Calculated properties

r2SCAN meta-GGA predicts that the La-Zn-Sn compound LaZnSn [P63/mmc] has a phonon energy below which half of the resistivity at 77 K lies of 12 meV.
r2SCAN meta-GGA predicts that the Er-Mg-Sn compound ErMgSn [I4/mmm] has a phonon energy below which half of the resistivity at 77 K lies of 14 meV.
r2SCAN meta-GGA gives the Y-Mg-Rh compound Y3MgRh4 [R-3m] a phonon energy below which half of the resistivity at 77 K lies of 12 meV.
PBEsol+SOC predicts that Heusler Ni2ScSn has a phonon energy below which half of the resistivity at 77 K lies of 11 meV.
r2SCAN meta-GGA gives NaAlSi (sodium aluminum silicide) [P4/nmm] a phonon energy below which half of the resistivity at 77 K lies of 16 meV.
r2SCAN meta-GGA predicts that the La-Ni-Zn compound LaNiZn [P-62m] has a phonon energy below which half of the resistivity at 77 K lies of 8.7 meV.
PBEsol+SOC gives AsSc2Te [P63/mmc] a phonon energy below which half of the resistivity at 77 K lies of 16 meV.
r2SCAN meta-GGA predicts that BaPtSi (barium platinum silicide) [P213] has a phonon energy below which half of the resistivity at 77 K lies of 10 meV.